Calculated properties

Ni2Zr5Th in P21/m; r2SCAN meta-GGA; bulk modulus 98 GPa
ScAl(OH)2F4 in Imma; HSE06 hybrid DFT; E_f -3.00 eV/atom
VMnBO4 in Pnma; r2SCAN+U; bulk modulus 165 GPa
HfCu2O3 in C2; r2SCAN meta-GGA; calculated E_g (direct) 0.58 eV
Mn2Gd2O7 in Imma; r2SCAN+U; V/N 11.3 A^3/atom
MoO in P-3m1, spin-paired calculation; r2SCAN meta-GGA; E_f -1.37 eV/atom
Fe2LiN2 in P-4m2; r2SCAN meta-GGA; E_f -0.09 eV/atom
InFeO3 in C2/m; HSE06 hybrid DFT; calculated E_gap 3.80 eV
Ta3AlN6 in C2/m; r2SCAN+rVV10; density ρ 8.95 g/cm^3; E_hull (compound itself excluded from the hull) 69 meV/atom; energy of cohesion 7.07 eV/atom
Pt3CaP2F2 in C2/m; r2SCAN meta-GGA; E_f -1.84 eV/atom
AgF3 in P6122; HSE06 hybrid DFT; calculated E_gap 2.04 eV
Ir5Ta3Sc2 in P2/m; r2SCAN meta-GGA; density ρ 16.36 g/cm^3; E_hull (compound itself excluded from the hull) 58 meV/atom; energy of cohesion 7.54 eV/atom; D(E_F) 0.45 per eV per atom
NaRuAlH6 in F-43m; r2SCAN meta-GGA; mass loss as H2 in the first decomposition step 2.35 %
HgNaAs in P-62m; r2SCAN+rVV10; density ρ 7.46 g/cm^3; E_hull (compound itself excluded from the hull) 49 meV/atom; energy of cohesion 1.94 eV/atom; D(E_F) 0.23 per eV per atom
ZrMgTe3 in P2/m; r2SCAN+rVV10; calculated E_gap 0.00 eV
NiHf2Te2 in P-3m1; r2SCAN+rVV10; E_f -0.47 eV/atom